[HSE06] tetragonal NiCo2Fe (space group P4mm), (110) facet, 7.0 Å thick: magnetic moment per atom = 1.93 Bohr magnetons per atom
[r2SCAN] trigonal Co6U3ScGe2 (space group P3m1) (remark: doubtful): magnetic moment per atom = 0.28 Bohr magnetons per atom
[r2SCAN+rVV10] Fe6Nb7 mu phase, (10-11) facet, 8.4 Å thick: magnetic moment per atom = 1.11 Bohr magnetons per atom
[HISS] Ni7Zn3 (space group C2/m) (remark: doubtful: the run may have ended in a false, metastable or unconverged electronic or spin state): magnetic moment per atom = 0.37 Bohr magnetons per atom